MnRh2O4 (Fd-3m), double counting: following, bands: pbesol, kelvin: 600, wavelength: 633
functional: PBEsol+DMFT at 600 K with no U on the anions, paramagnetic, at long wavelengths
long-wavelength index of refraction from dynamical mean-field theory: 2.73

rhombohedral Cr<sub>3</sub>VO<sub>6</sub> (R32, #155)
functional: r2SCAN+DMFT at 600 K with no U on the anions, paramagnetic, at long wavelengths
long-wavelength index of refraction from dynamical mean-field theory: 2.73

BiCrMoO6 (Pna21), double counting: following, bands: r2scan, kelvin: 600, wavelength: 633
functional: r2SCAN+DMFT at 600 K with no U on the anions, paramagnetic, at long wavelengths
long-wavelength index of refraction from dynamical mean-field theory: 2.80

TlBiNiMnO6 (Pc), double counting: following, bands: r2scan, kelvin: 600, wavelength: 633
functional: r2SCAN+DMFT at 600 K with no U on the anions, paramagnetic, at long wavelengths
long-wavelength index of refraction from dynamical mean-field theory: 2.98

monoclinic TiTaO<sub>4</sub> (P2<sub>1</sub>/c, #14), double counting: following, bands: r2scan, kelvin: 600, wavelength: 5000
functional: r2SCAN+DMFT at 600 K with no U on the anions, paramagnetic, at long wavelengths
long-wavelength index of refraction from dynamical mean-field theory: 2.55

monoclinic iron dioxide (FeO<sub>2</sub>) (C2/m, #12), double counting: following, bands: pbesol, kelvin: 600, wavelength: 633
functional: PBEsol+DMFT at 600 K with no U on the anions, paramagnetic, at long wavelengths
long-wavelength index of refraction from dynamical mean-field theory: 1.91

trigonal Ni<sub>15</sub>Ti<sub>4</sub>O<sub>24</sub> (P-3m1, #164)
functional: r2SCAN+DMFT at 600 K with no U on the anions, paramagnetic, at long wavelengths
long-wavelength index of refraction from dynamical mean-field theory: 2.22

triclinic FeWO<sub>3</sub>N (P-1, #2), double counting: following, bands: pbesol, kelvin: 600, wavelength: 633
functional: PBEsol+DMFT at 600 K with no U on the anions, paramagnetic, at long wavelengths
long-wavelength index of refraction from dynamical mean-field theory: 2.77

rhombohedral copper chromium disulfide (CuCrS<sub>2</sub>) (R3m, #160), double counting: following, bands: r2scan, kelvin: 600, wavelength: 633
functional: r2SCAN+DMFT at 600 K with no U on the anions, paramagnetic, at long wavelengths
long-wavelength index of refraction from dynamical mean-field theory: 3.74

dinickel orthosilicate olivine
functional: r2SCAN+DMFT at 600 K with no U on the anions, paramagnetic, at long wavelengths
long-wavelength index of refraction from dynamical mean-field theory: 1.77
experiment: refractive index 1.976 (orthorhombic, at 589 nm, least principal value)

rhombohedral dinickel trioxide (Ni<sub>2</sub>O<sub>3</sub>) (R-3, #148), double counting: following, bands: r2scan, kelvin: 600, wavelength: 633
functional: r2SCAN+DMFT at 600 K with no U on the anions, paramagnetic, at long wavelengths
long-wavelength index of refraction from dynamical mean-field theory: 4.69

orthorhombic PbVO<sub>3</sub> (Imma, #74)
functional: r2SCAN+DMFT at 600 K with no U on the anions, paramagnetic, at long wavelengths
long-wavelength index of refraction from dynamical mean-field theory: 2.61

Nb2V4O9 (P3c1), double counting: following, bands: r2scan, kelvin: 600, wavelength: 633
functional: r2SCAN+DMFT at 600 K with no U on the anions, paramagnetic, at long wavelengths
long-wavelength index of refraction from dynamical mean-field theory: 2.49

FeTeO3 (Pnma), double counting: following, bands: pbesol, kelvin: 600, wavelength: 633
functional: PBEsol+DMFT at 600 K with no U on the anions, paramagnetic, at long wavelengths
long-wavelength index of refraction from dynamical mean-field theory: 2.35

monoclinic vanadium(II) oxide (VO) (C2/m, #12)
functional: r2SCAN+DMFT at 600 K with no U on the anions, paramagnetic, at long wavelengths
long-wavelength index of refraction from dynamical mean-field theory: 2.55

tetragonal trimanganese tetroxide (Mn<sub>3</sub>O<sub>4</sub>) (I4<sub>1</sub>/amd, #141), double counting: following, bands: pbesol, kelvin: 600, wavelength: 633
functional: PBEsol+DMFT at 600 K with no U on the anions, paramagnetic, at long wavelengths
long-wavelength index of refraction from dynamical mean-field theory: 2.18
experiment: Mn3O4 (I41/amd): refractive index 2.46

BiVO3 (P21/c), double counting: following, bands: r2scan, kelvin: 600, wavelength: 633
functional: r2SCAN+DMFT at 600 K with a U on the anions, paramagnetic, at long wavelengths
long-wavelength index of refraction from dynamical mean-field theory: 2.32

rhombohedral MgFe<sub>2</sub>PdO<sub>6</sub> (R3, #146), double counting: following, bands: pbesol, kelvin: 600, wavelength: 633
functional: PBEsol+DMFT at 600 K with no U on the anions, paramagnetic, at long wavelengths
long-wavelength index of refraction from dynamical mean-field theory: 3.01

monoclinic NiPdO<sub>3</sub> (C2/m, #12)
functional: r2SCAN+DMFT at 600 K with no U on the anions, paramagnetic, at long wavelengths
long-wavelength index of refraction from dynamical mean-field theory: 3.00

monoclinic lutetium nickelate (LuNiO<sub>3</sub>) (P2<sub>1</sub>/c, #14), double counting: following, bands: r2scan, kelvin: 600, wavelength: 633
functional: r2SCAN+DMFT at 600 K with no U on the anions, paramagnetic, at long wavelengths
long-wavelength index of refraction from dynamical mean-field theory: 3.63

ilmenite nickel titanium oxide, double counting: following, bands: r2scan, kelvin: 600, wavelength: 633
functional: r2SCAN+DMFT at 600 K with no U on the anions, paramagnetic, at long wavelengths
long-wavelength index of refraction from dynamical mean-field theory: 2.27

monoclinic HfV<sub>3</sub>O<sub>9</sub> (Cc, #9)
functional: r2SCAN+DMFT at 600 K with no U on the anions, paramagnetic, at long wavelengths
long-wavelength index of refraction from dynamical mean-field theory: 2.40

rhombohedral La<sub>7</sub>Mo<sub>7</sub>O<sub>30</sub> (R-3, #148)
functional: r2SCAN+DMFT at 600 K with no U on the anions, paramagnetic, at long wavelengths
long-wavelength index of refraction from dynamical mean-field theory: 2.48

monoclinic Fe<sub>2</sub>PtO<sub>5</sub> (C2/c, #15), double counting: following, bands: pbesol, kelvin: 600, wavelength: 633
functional: PBEsol+DMFT at 600 K with no U on the anions, paramagnetic, at long wavelengths
long-wavelength index of refraction from dynamical mean-field theory: 2.63

Y2VO5 (C2/c)
functional: r2SCAN+DMFT at 600 K with no U on the anions, paramagnetic, at long wavelengths
long-wavelength index of refraction from dynamical mean-field theory: 2.12

trigonal Mn<sub>3</sub>Ta<sub>6</sub>O<sub>11</sub> (P-3m1, #164), double counting: following, bands: pbesol, kelvin: 600, wavelength: 633
functional: PBEsol+DMFT at 600 K with no U on the anions, paramagnetic, at long wavelengths
long-wavelength index of refraction from dynamical mean-field theory: 3.05

double perovskite lanthanum nickel manganese oxide (P2<sub>1</sub>/c, #14), double counting: following, bands: r2scan, kelvin: 600, wavelength: 633
functional: r2SCAN+DMFT at 600 K with no U on the anions, paramagnetic, at long wavelengths
long-wavelength index of refraction from dynamical mean-field theory: 2.36

Ta2VO6 (P42/mnm), double counting: following, bands: r2scan, kelvin: 600, wavelength: 633
functional: r2SCAN+DMFT at 600 K with no U on the anions, paramagnetic, at long wavelengths
long-wavelength index of refraction from dynamical mean-field theory: 2.30

tetragonal LiCa<sub>2</sub>NiN<sub>2</sub> (P4<sub>2</sub>/mnm, #136)
functional: r2SCAN+DMFT at 600 K with no U on the anions, paramagnetic, at long wavelengths
long-wavelength index of refraction from dynamical mean-field theory: 2.79

hexagonal Ni<sub>4</sub>SiO<sub>7</sub> (P6<sub>3</sub>, #173), double counting: following, bands: r2scan, kelvin: 600, wavelength: 633
functional: r2SCAN+DMFT at 600 K with no U on the anions, paramagnetic, at long wavelengths
long-wavelength index of refraction from dynamical mean-field theory: 2.49

FeRh2O4 (I41/amd), double counting: following, bands: pbesol, kelvin: 600, wavelength: 633
functional: PBEsol+DMFT at 600 K with no U on the anions, paramagnetic, at long wavelengths
long-wavelength index of refraction from dynamical mean-field theory: 3.00

NiTeO3 (R-3), double counting: following, bands: r2scan, kelvin: 600, wavelength: 633
functional: r2SCAN+DMFT at 600 K with no U on the anions, paramagnetic, at long wavelengths
long-wavelength index of refraction from dynamical mean-field theory: 2.03